DFT results

Si₃Ge₂Sn (P3m1), -0.5% biaxial strain in the (0001) plane
functional: r²SCAN
lattice constant a: 4.012 Å
lattice constant c: 9.909 Å
crystallographic density Dx: 4.187 g/cm^3
mean nearest-neighbor separation: 2.407 Å
shortest Si nearest-neighbour distance: 2.337 Å
longest Si–neighbour distance in the first coordination sphere: 2.517 Å

Sn₅C₃Ge₂ (P3m1)
functional: PET-MAD-S 1.6 (machine-learned potential)
stiffness matrix element C44: 7.36 GPa
νH: 0.321
vL (polycrystal): 3.218 km s⁻¹
isotropic aggregate VS: 1.651 km s⁻¹
Debye temperature from elastic wave velocities: 199.7 K